AgAl<sub>6</sub>Co<sub>3</sub>Ru<sub>2</sub> in P-3m1, No. 164, aluminum-site cadmium (next to 3 Ag, 6 Al, 4 Co and 1 Ru), 16.7% Cd
functional: SCAN
remark: doubtful
average DOS within approximately ±0.4 eV of the Fermi level: 0.325 states/eV per atom
spin polarization near the Fermi level: -0.80 %
net μ<sub>spin</sub> per cell: 1.764 μB
largest on-site spin moment: 1.528 μB